{"formula": "orthorhombic CuNb", "sg": "Cmcm, No. 63", "xc": "MACE-MPA-0 (machine-learned potential)", "lowest zone-center optical phonon frequency (negative if imaginary) [1/cm]": 69.14}
{"formula": "Ba2ScAgO4", "sg": "P4/mmm", "xc": "r2SCAN+D3(BJ)-ATM", "electron band mass [m_0]": 1.57}
{"formula": "rhombohedral LiScSTe", "sg": "R-3m, No. 166", "xc": "GGA-PBEsol", "Debye temperature ΘD from the average sound velocity [K]": 254.2}
{"formula": "tetragonal TiZrSi", "sg": "I4/mmm, No. 139", "xc": "GGA-PBEsol", "DOS near EF (about ±0.2 eV) [states/eV per atom]": 0.882, "Voigt–Reuss–Hill shear modulus [GPa]": 69.70, "VRH Young's modulus [GPa]": 179.6, "C11 [GPa]": 187.8, "C12 [GPa]": 142.3, "C13 [GPa]": 78.00}